Calculated properties

Calculations on substitutional Sb on the Ta site in amorphous Ni50Ta50 (mean value over the sites sampled) with PBEsol on r2SCAN geometries (remark: the same calculation in r2SCAN missed its lab check; a learned potential made the glass; only 2 sites gave a value; sites were chosen for an easy hop of the host's atom) yield a difference in vacancy-mediated diffusion activation energy from Ta self-diffusion, taken as barrier difference less vacancy binding energy of -0.38 eV.